Calculated properties

At the GFN1-xTB (tight binding) level, zinc-blende copper iodide shows a hole mass (harmonic mean over directions) of 0.826 m_e. Experiment gives it a hole mass of 1.4 m_e (γ).
According to PBE+U, aluminium vanadate (I4$_1$/a, tetragonal) has a hole mass (harmonic mean over directions) of 1.454 m_e.
At the GGA-PBE level, Y$_2$ZnZrO$_6$ (P2$_1$/c, monoclinic) (remark: doubtful) shows a hole mass (harmonic mean over directions) of 1.218 m_e.
According to DFT-LDA, SnZnO2 (P21/m) has a hole mass (harmonic mean over directions) of 1.370 m_e.
At the PW91 level, TiSi$_3$O$_8$ (Cmmm, orthorhombic) (biaxial ε$_∥$ = -2.4%, (100) plane) shows a hole mass (harmonic mean over directions) of 1.530 m_e.
According to DFT-LDA, Al$_4$PAs$_3$ (Cm, monoclinic) has a hole mass (harmonic mean over directions) of 0.310 m_e.
According to GGA-PBEsol, Mg$_3$Zn$_5$Te$_8$ (Pm, monoclinic) has a hole mass (harmonic mean over directions) of 0.273 m_e and an energy relative to the Pmm2 order with 54% unlike pairs of -3.091 meV/atom.
According to mBJ, NaLi3H4 (Pmmm) (-0.75% biaxial strain in the (100) plane) (remark: doubtful) has a hole mass (harmonic mean over directions) of 1.125 m_e.
According to GGA-PBE, M'-yttrium tantalate (biaxial ε$_∥$ = +2%, (100) plane) has a hole mass (harmonic mean over directions) of 2.003 m_e.
At the GLLB-SC level, MgCd$_2$ZnTe$_4$ (Pm, monoclinic) shows a hole mass (harmonic mean over directions) of 0.282 m_e.
According to GGA-PBEsol, Al6Sb5Bi (P-4m2) has a hole mass (harmonic mean over directions) of 0.132 m_e.
According to RPBE, antifluorite lithium telluride (Fm$\bar{3}$m, cubic) (0.5 GPa) has a hole mass (harmonic mean over directions) of 0.488 m_e.
At the GGA-PBEsol level, In$_5$P$_4$As (R3m, rhombohedral) (shear strain of +2.25% between the [0001] and [1$\bar{1}$00] directions) (remark: doubtful: the gap is so narrow that the bands may be inverted) shows a hole mass (harmonic mean over directions) of 0.070 m_e.
At the GLLB-SC level, Ge$_2$STe (Pm, monoclinic) shows a hole mass (harmonic mean over directions) of 0.495 m_e.
At the GGA-PBEsol level, TiSiC$_2$ (P3m1, trigonal) (biaxial ε$_∥$ = +1%, (0001) plane) (remark: doubtful) shows a hole mass (harmonic mean over directions) of 4.447 m_e.
According to GGA-PBEsol, CsCdF₂I (Pmmm) (ε_biax = +1% in the (001) plane, all other strains zero) has a hole mass (harmonic mean over directions) of 0.729 m_e.